At the r2SCAN+rVV10 level, one Ar atom in FSG (SiOF) with 7 at.% F (modeled as Si₃₆F₈O₆₈) (at one cell's lowest site, centred 3.44 Å from the nearest atom of the undisturbed glass, closest contact Ar to O 3.45 Å, at rest) (remark: the glass is a bond-switching model) shows an atoms-in-molecules (AIM) charge on argon of 0.00 e, a maximum host-atom displacement of 0.03 Å and a ΔE_strain of the amorphous host of 0.00 eV.

According to r2SCAN+rVV10, one Ar atom in non-crystalline Si₂N₂O (at one cell's lowest site, centred 2.42 Å from the nearest atom of the undisturbed glass, closest contact Ar to O 2.61 Å, at rest) (remark: a learned potential made the glass) has an atoms-in-molecules (AIM) charge on argon of -0.01 e, a maximum host-atom displacement of 0.21 Å and a ΔE_strain of the amorphous host of 0.25 eV.

At the r2SCAN+rVV10 level, one Ar atom in amorphous SiO₂ (densified) (at one cell's lowest site, centred 2.99 Å from the nearest atom of the undisturbed glass, closest contact Ar to O 3.03 Å, at rest) (remark: the glass is a bond-switching model) shows an atoms-in-molecules (AIM) charge on argon of 0.00 e, a maximum host-atom displacement of 0.06 Å and a ΔE_strain of the amorphous host of 0.01 eV.

At the r2SCAN+rVV10 level, one Ar atom in amorphous hydrogenated silicon nitride (SiN:H) with 20 atomic percent hydrogen (simulation cell Si₄₄N₆₂H₂₆) (at one cell's lowest site, centred 2.19 Å from the nearest atom of the undisturbed glass, closest contact Ar to H 2.46 Å, at rest) (remark: the glass is a bond-switching model) shows an atoms-in-molecules (AIM) charge on argon of -0.02 e, a maximum host-atom displacement of 0.29 Å and a ΔE_strain of the amorphous host of 0.11 eV.

At the r2SCAN+rVV10 level, one Ar atom in non-crystalline HfSiO₄ (at one cell's lowest site, centred 3.23 Å from the nearest atom of the undisturbed glass, closest contact Ar to O 3.27 Å, at rest) (remark: a learned potential made the glass) shows an atoms-in-molecules (AIM) charge on argon of 0.00 e, a maximum host-atom displacement of 0.05 Å and a ΔE_strain of the amorphous host of 0.01 eV.

At the r2SCAN+rVV10 level, one Ar atom in silicon (amorphous, hydrogenated, 10 at.% H, cell formula H₁₂Si₁₀₈) (at one cell's lowest site, centred 2.19 Å from the nearest atom of the undisturbed glass, closest contact Ar to H 2.48 Å, at rest) (remark: a learned potential made the glass) shows an atoms-in-molecules (AIM) charge on argon of -0.05 e, a maximum host-atom displacement of 0.30 Å and a ΔE_strain of the amorphous host of 0.10 eV.

According to r2SCAN+rVV10, one Ar atom in organosilicate glass (SiCOH) in porous form (methyl:Si = 2:3, cell formula Si₂₇C₁₈O₄₅H₅₄) (at one cell's lowest site, centred 2.88 Å from the nearest atom of the undisturbed glass, closest contact Ar to H 3.01 Å, at rest) (remark: the glass is a bond-switching model) has an atoms-in-molecules (AIM) charge on argon of 0.00 e, a maximum host-atom displacement of 0.17 Å and a ΔE_strain of the amorphous host of 0.00 eV.

According to r2SCAN, diffusion of interstitial Ar in cubic molybdenum in Im3̄m (at the highest saddle for diffusion in three dimensions, Ar next to 5 Mo) has a partial charge on argon from Bader analysis of -0.53 e and an argon atomic volume V from Bader partitioning of 12.1 Å³.

At the r2SCAN+rVV10 level, one Ar atom in non-crystalline Si₃N₄ (at one cell's lowest site, centred 2.69 Å from the nearest atom of the undisturbed glass, closest contact Ar to N 2.77 Å, at rest) (remark: a learned potential made the glass) shows an atoms-in-molecules (AIM) charge on argon of -0.04 e, a maximum host-atom displacement of 0.10 Å and a ΔE_strain of the amorphous host of 0.12 eV.

At the r2SCAN+rVV10 level, one Ar atom in a-BN (sp²) (at one cell's bottleneck, in a ring of 8 B and 8 N atoms, centred 1.28 Å from the nearest atom of the undisturbed glass, closest contact Ar to B 2.43 Å, at the transition state) (remark: the glass is a bond-switching model; bonds of the glass change) shows an atoms-in-molecules (AIM) charge on argon of -0.02 e, a maximum host-atom displacement of 1.82 Å, a ΔE_strain of the amorphous host of 2.16 eV and a residual network strain energy once the penetrant is removed of 1.22 eV.

According to r2SCAN+rVV10, one Ar atom in amorphous Al2SiO5 (at one cell's bottleneck, in a ring of 4 Al, 2 Si and 6 O atoms, centred 1.58 Å from the nearest atom of the undisturbed glass, closest contact Ar to O 2.51 Å, at the transition state) (remark: a learned potential made the glass; bonds of the glass change) has an atoms-in-molecules (AIM) charge on argon of -0.06 e, a maximum host-atom displacement of 0.99 Å and a ΔE_strain of the amorphous host of 1.85 eV.

According to r2SCAN+rVV10, one Ar atom in phosphosilicate glass (PSG) with P:Si = 1:8 (Si₃₂P₄O₇₄ model) (at one cell's lowest site, centred 3.02 Å from the nearest atom of the undisturbed glass, closest contact Ar to O 3.16 Å, at rest) (remark: the glass is a bond-switching model) has an atoms-in-molecules (AIM) charge on argon of 0.00 e, a maximum host-atom displacement of 0.32 Å and a ΔE_strain of the amorphous host of 0.01 eV.

At the r2SCAN+rVV10 level, one Ar atom in non-crystalline Al₃O₃N (at one cell's lowest site, centred 2.14 Å from the nearest atom of the undisturbed glass, closest contact Ar to Al 2.49 Å, at rest) (remark: a learned potential made the glass; bonds of the glass change) shows an atoms-in-molecules (AIM) charge on argon of -0.07 e, a maximum host-atom displacement of 0.57 Å and a ΔE_strain of the amorphous host of 0.65 eV.

At the r2SCAN+rVV10 level, one Ar atom in Si₃₂C₁₆O₄₈H₃₂ supercell representing OSG (SiCOH) with one CH₂ bridge per three oxygen bridges (at one cell's bottleneck, in a ring of 10 Si, 3 C and 7 O atoms, centred 1.68 Å from the nearest atom of the undisturbed glass, closest contact Ar to H 2.31 Å, at the transition state) (remark: the glass is a bond-switching model) shows an atoms-in-molecules (AIM) charge on argon of -0.01 e, a maximum host-atom displacement of 1.02 Å and a ΔE_strain of the amorphous host of 0.60 eV.

At the r2SCAN+rVV10 level, one Ar atom in amorphous Al2O3 (at one cell's bottleneck, centred 2.03 Å from the nearest atom of the undisturbed glass, closest contact Ar to Al 2.37 Å, at the transition state) (remark: a learned potential made the glass; bonds of the glass change; the gas only turns or shifts at the saddle) shows an atoms-in-molecules (AIM) charge on argon of -0.09 e, a maximum host-atom displacement of 0.94 Å, a ΔE_strain of the amorphous host of 2.43 eV and a residual network strain energy once the penetrant is removed of 0.14 eV.

According to r2SCAN+rVV10, one Ar atom in non-crystalline GeS₂ (at one cell's bottleneck, in a ring of 9 Ge and 9 S atoms, centred 2.43 Å from the nearest atom of the undisturbed glass, closest contact Ar to S 3.12 Å, at the transition state) (remark: a learned potential made the glass; the top is approximate, as no saddle converged) has an atoms-in-molecules (AIM) charge on argon of -0.03 e, a maximum host-atom displacement of 0.70 Å and a ΔE_strain of the amorphous host of 0.27 eV.